Calculated properties

crystal & system & method & remark & isotropic ²⁹Si hyperfine coupling a [MHz] & axial ²⁹Si hyperfine coupling b (A∥ = a + 2b) [MHz] \\
\hline
c-silicon & Mg at a substitutional site (MgSi), charge -1, spin 1/2, about C3v symmetry, nucleus: Si with 4 Si at 2.35 to 2.36 Å, 5.77 Å from the atom with the most spin, mean of 3 alike & hybrid DFT (HSE06) & the isotropic part lacks core polarization & -8.90 & -2.12 \\
4H-silicon carbide & complex of a F interstitial and an O interstitial (Fᵢ–Oᵢ), 4H polytype, charge 0, spin 1/2, about Cs symmetry, nucleus: Si with 4 C at 1.85 to 1.89 Å, 1.85 Å from the atom with the most spin, mean of 2 alike & r2SCAN on HSE06 geometries & this charge is never the stable one; the isotropic part lacks core polarization & 11.7 & -1.00 \\